DFT results

We ran r²SCAN+U on monoclinic Mg2Mn(PO4)2 in P21/c, No. 14 (for T = 600 K) and found that its median phonon mean free path for heat conduction is 12 nm, its median group velocity of heat-carrying phonons is 3.3 km s⁻¹ and its median τ of heat-carrying phonons is 3.2 ps.
When tetragonal Sr3ZnON2 in P4/mmm, No. 123 is calculated with r2SCAN meta-GGA, the u_rms,∥c(N, 298 K) is 0.087 Å and the N RMS displacement ⊥ c at 298 K is 0.094 Å.
We ran r2SCAN meta-GGA on Ag2GeF6 in P21/c and found that its rms vibrational amplitude of silver along a single axis at T = 298 K is 0.196 Å, its rms vibrational amplitude of germanium along a single axis at T = 298 K is 0.164 Å and its rms vibrational amplitude of fluorine along a single axis at T = 298 K is 0.209 Å.
We ran r²SCAN+rVV10 on Rb2SiAs2 in Ibam and found that its percent expansion of the a axis for 1% volume expansion is 0.44, its percentage b-axis strain at 1% volumetric strain is 0.35 and its percent c-axis strain at 1% volumetric strain is 0.21.
When As2SO6 in P21212 is calculated with r²SCAN+rVV10 and r²SCAN, the hole Fröhlich parameter αh is 4.48, the binding energy of the hole polaron is 262 meV, the polaron mass for holes is 5.9 m_0 and the averaged LO-phonon energy ELO is 55 meV.
When tetragonal Ba2WS5 in I4mm, No. 107 is calculated with r²SCAN with spin–orbit coupling (remark: The undoped crystal's own electrons and holes change the coefficient by 10 μV/K or more up to 10¹⁸ per cm³ at 600 K and up to 10¹⁹ at 900 K, and the second set's often at heavier doping and lower temperature too. Those values hang on the gap, and on giving electrons and holes the same relaxation time. r2SCAN usually makes a gap too narrow. HSE06 gives these bands a gap of 1.20 eV), the relaxation-time-normalized electrical conductivity of the undoped crystal at 600 K is 0.0071 ×10¹⁸ per Ω m s and the relaxation-time-normalized electrical conductivity of the undoped crystal at 900 K is 0.11 ×10¹⁸ per Ω m s.
When tetragonal ScRuSbO6 in P42nm, No. 102 is calculated with r2SCAN meta-GGA, the phonon contribution to the Helmholtz free energy (T = 50 K) is 73 meV/atom, the phonon contribution to the Helmholtz free energy (T = 100 K) is 72 meV/atom, the phonon contribution to the Helmholtz free energy (T = 200 K) is 66 meV/atom, the phonon contribution to the Helmholtz free energy (T = 298 K) is 52 meV/atom, the phonon contribution to the Helmholtz free energy (T = 600 K) is -23 meV/atom and the phonon contribution to the Helmholtz free energy (T = 1000 K) is -178 meV/atom.
We ran r2SCAN meta-GGA on xenotime TbPO4 and found that its mean Tb on-site force constant is 263 N/m, its mean P on-site force constant is 1008 N/m and its mean O on-site force constant is 342 N/m.
We ran r²SCAN+rVV10 on rhombohedral Ga2ZrI6 in R-3, No. 148 (remark: without LO-TO splitting) and found that its top zone-centre optical mode is 173 cm^-1.
We ran r2SCAN meta-GGA on tetragonal NdGa2Al2 in I4/mmm, No. 139 (remark: without LO-TO splitting) and found that its top zone-centre optical mode is 288 cm^-1.
We ran r2SCAN meta-GGA on hexagonal Gd3CdAlS7 in P63, No. 173 (for T = 300 K) and found that its lattice thermal conductivity along the a axis within a single 100 nm grain is 0.94 W m-1 K-1, its lattice contribution to the thermal conductivity along b within one grain of size 100 nm is 0.94 W m-1 K-1 and its κL along c in a single 100 nm grain is 1.4 W m-1 K-1.
We ran PBEsol with spin–orbit coupling on Au4Al3 in I4/mmm and found that its plasma energy ħω_p along a is 4.9 eV and its c-axis plasma frequency is 3.7 eV.